Ga4P2AsSb (space group Pmm2)
functional: PBEsol+D3(BJ)-ATM+SOC
heat of formation: -0.2 eV/atom

Sc₃SeTe₂ (space group P3̄m1), uniaxial [0001] strain of -4.5%
functional: optB88-vdW
cell volume per atom: 24 A^3/atom

Al₄N₃P (space group P3m1), in the Ga₄N₃P lattice
functional: DFT-LDA
DOS within ~0.2 eV of E_F: 0.054 states/eV per atom

LaMg₃Sc₂ (space group P4/mmm)
functional: r²SCAN
cell volume per atom: 26 A^3/atom

YPdZnGe2 (space group I-4m2)
functional: r²SCAN
cell volume per atom: 18 A^3/atom

TaP (space group R3m)
functional: r²SCAN
basal-plane ρλ: 12.30 10⁻¹⁶ Ω m²
(ρλ)_c: 24.57 10⁻¹⁶ Ω m²

CsI₆InRb₂ (space group R3)
functional: GGA-PBEsol
electron band mass: 0.68 m_0

Sc2LaBiO6 (space group Cc)
functional: GGA-PBEsol
electron band mass: 0.68 m_0